Formula	Case	Method	Remark	Quadrupole coupling C_Q of ¹⁷O [MHz]	Field-gradient asymmetry η
amorphous InGaZnO4 with a low mass density of 4.75 g cm⁻³	O atom (bonded to 1 In, 1 Ga and 1 Zn; 3.39 Å from the defect) at an O vacancy holding one H (charge +1; as H on metal; the missing O was bonded to 2 Ga and 1 Zn; nearest metals Zn at 2.0 Å, Ga at 2.5 Å, Ga at 3.3 Å, In at 3.6 Å and In at 3.7 Å)	r²SCAN	such values missed their lab check; a learned potential made the glass; includes a lasting rearrangement of the glass	5.73	0.42